Calculated properties

Crystal	Case	Functional	Remark	Reaction energy per molecule relative to the uncoated surface and gas-phase molecules (negative = favorable) [eV]
clean Ir(111)	ordered monolayer of the thiol C2H6S (R-SH → RS* + ½ H2, R = ethyl), Γ = 4.49 molecules nm⁻², 2/cell	r2SCAN+rVV10 on rev-vdW-DF2 geometries	not checked against measurements; a thicker slab probably binds a little more strongly	-1.94
Si(111), with one OH on each top Si atom	ordered monolayer of the aminosilane C16H37NSi (O-H* + R-SiMe2(NMe2) → O-SiMe2R* + HNMe2, R = dodecyl), Γ = 2.61 molecules nm⁻², 1/cell	BEEF-vdW on rev-vdW-DF2 geometries	not checked against measurements	-1.38